DFT results

crystal  symmetry  case  functional  remark  result
hydroxylated α-cristobalite SiO2(101) (single silanols, 4.9 OH/nm²)  -  band of the symmetric C-H stretch of CH2 bonded to C and N (mixed with the symmetric C-H stretch of CH3 bonded to N; the lower in wavenumber of 2 such; one mode per cell) at the reacting site after the step O-H* + Hf(NEtMe)4 → O-Hf(NEtMe)3* + HNEtMe, 1.6 nm² cell  r²SCAN+rVV10  the product may have lower forms  mean bond length ⟨r⟩ of the stretching bonds 1.105 Å; longitudinal Cartesian force constant between the bonded atoms 26.4 eV/Å²
monoclinic (P21/c) ZrO2 with Sr on 6.25% of the cation sites and Ta on 12.5% of the cation sites  -  stress-free, one quasi-random Zr26Ta4Sr2O64 cell  r²SCAN+rVV10  -  lattice angle β 98.9 deg; cell volume normalised by the number of cation sites 35.17 Å3
clean Ag(111) single-crystal surface  -  ordered monolayer of the thiol C11H22S (R-SH → RS* + ½ H2, R = undec-10-enyl), 5.56 molecules per nm², 2 per cell  optB88-vdW on rev-vdW-DF2 geometries  not checked against measurements; without the metal adatoms that real thiolates bind  ΔE_rxn per molecule (vs uncoated surface + gas, negative if favourable) -1.80 eV
low-density a-InGaZnO4 (ρ = 5.24 g/cm³)  -  In atom (bonded to 4 O; 3.83 Å from the defect) at an O vacancy with one H 2.8 Å away (charge -1; as H on metal; the missing O was bonded to 2 Ga and 2 Zn; the metals nearest to the vacant site are Ga at 1.5 Å, Ga at 1.6 Å, Zn at 2.5 Å, Zn at 2.8 Å and Ga at 3.6 Å)  DFT (r2SCAN)  not checked against measurements; a learned potential made the glass; metals trap two of the electrons, and in HSE06 such forms are almost never as stable as charge +1; without the cell's charged background, about 0.2 eV higher per unit of positive charge; with the core hole its sign may differ  initial-state In 1s core-level shift (CLS) from the mean In binding energy in the defect-free film 0.26 eV; defect-induced initial-state shift in the In 1s binding energy of the same atom -0.08 eV
Cl-terminated m-HfO2(-111) (9.2 Cl nm⁻²)  -  ligand transfer Cl* + Ga(CH3)3 → CH3* + GaCl(CH3)2, which hands CH3 to a top Hf atom (originally bonded to 4 O and 3 Cl), 1.31 nm² cell  RPBE//r²SCAN+rVV10  r2SCAN+rVV10 missed its lab check on barriers; a lower path may exist; includes the strain of a crowded layer; the saddle may be that of another motion  reaction barrier with respect to the adsorbed reactant 1.93 eV; relative energy of the transition state, with the separated reactants as zero 2.16 eV; overall activation barrier including product desorption (maximum energy increase from any state to a subsequent one) 2.16 eV
VAl3 (vanadium trialuminide)  I4/mmm, tetragonal  D022 structure, in shear on (001) along [110], other stresses relaxed  DFT (r2SCAN)  run without spin, though a magnetic state lies lower at the highest stress  V-Al bond length (most elongated bond of this type) under a shear strain of 17.5% 3.026 Å
methanol molecule adsorbed on the clean (100) surface of NiO  -  coverage 0.73 per nm², intact  r²SCAN+rVV10  no Hubbard U  net charge of the adsorbed species by Bader partitioning 0.03 e; vacuum-level change caused by the adsorbate -0.38 eV; modulus of the adsorbate's Hirshfeld-projected spin magnetic moment 0.03 μB
silicon-I  -  Cr_{i}–Ga_{Si} center, charge +1, spin 2, about Cs symmetry, nucleus: Si with 4 Si at 2.33 to 2.36 Å, 4.85 Å from the atom with the most spin, mean of 2 alike  r²SCAN on HSE06 geometries  the isotropic part lacks core polarization  A_iso(²⁹Si) -6.32 MHz; silicon-29 dipolar hyperfine coupling constant (A∥ − A_iso)/2 -0.40 MHz
reaction Ti(N(CH3)2)3(Cp)* → Ti(cyclo[CCHCHCHCH])(N(CH3)2)3* + H* on Si-terminated C54-TiSi2(111) precovered with 3.3 N(CH3)2 per nm²  -  1.82 nm² cell  harmonic transition-state theory on optB88-vdW//rev-vdW-DF2  the same calculation in rev-vdW-DF2 missed its lab check on clean surfaces' barriers; the barrier may be far too high, as the top wasn't joined to the reactant; no saddle, as the path falls straight to the products; may be too fast, as any rise to the separated fragments isn't counted  200 °C forward rate constant, log10(k/s⁻¹) -5.6; 300 °C forward rate constant, log10(k/s⁻¹) -2.5; 400 °C forward rate constant, log10(k/s⁻¹) -0.3; log10(s_r) at 300 °C, with s_r the reactive sticking coefficient without blocking by the layer -13.0
Al3N4Y  Cm, monoclinic  Mn_{Al} defect, an ordered alloy, on the 2a site with 4 N neighbours at a mean 1.95 Å  hybrid DFT (HSE06)  this method missed its lab check on levels  photoluminescence linewidth at 300 K for recombination of a conduction-band electron with the defect in charge state 0 0.64 eV
B4 zinc(II) oxide  -  N_{O}–Li_{Zn} center, charge -1, spin 1/2, about C3v symmetry, nucleus: O with 4 Zn at 1.96 to 2.02 Å, 3.07 Å from the atom with the most spin, mean of 3 alike  DD-PBE0 on HSE06 geometries  -  ¹⁷O A_iso -11.9 MHz; anisotropic ¹⁷O hyperfine coupling constant b (A∥ = a + 2b) -4.07 MHz; ¹⁷O quadrupole coupling constant 0.42 MHz; site spin magnetisation (Voronoi-cell integration) 0.021 electrons
antipolar Pbca phase of HfO2 with 3.12% of anion sites occupied by N and 1.56% of O sites left vacant for charge compensation  -  clamped to the polar phase's (111) plane at -2% biaxial strain, in its own lowest orientation, Hf32O61N2 cell  DFT-PBEsol  not checked against measurements  calculated bandgap energy (counting any defect levels) 3.2 eV
CF2 on AlN(10-10) capped by one F per surface Al and one H per surface N  -  coverage 1.08 per nm², intact  HSE06-D3//r²SCAN+rVV10  not checked against measurements; at best metastable, as a reacted form is lower in r2SCAN+rVV10  E_ads (negative for stable adsorption) -0.38 eV
NbB2 (niobium diboride)  P6/mmm, hexagonal  Cl_{i} defect, most stable site, Cl taken from Cl2 gas  PBEsol on rescaled r²SCAN geometries  not checked against measurements; the real crystal is probably full of vacancies, unlike this ideal one; the small cell strains the interstitial, raising its energy  solution energy without ZPE correction 11.04 eV; solution energy E_sol with r²SCAN ZPE 11.11 eV
LiNbO3  R3c  LiNbO3-type structure, in compression along [0001], other stresses relaxed  DFT (r2SCAN)  past the first instability in r2SCAN  deformation energy (16% compressive strain) 190.9 meV per atom
corundum (aluminium oxide)  -  Ga_{Al}–Cl_{O} center, charge 0, spin 1/2, about C1 symmetry, nucleus: Cl with 3 Al at 2.13 to 2.23 Å and 1 Ga at 2.43 Å, part of the defect, 2.43 Å from the atom with the most spin  DD-PBE0 on HSE06 geometries  this charge is never the stable one  site spin magnetisation (Voronoi-cell integration) 0.046 electrons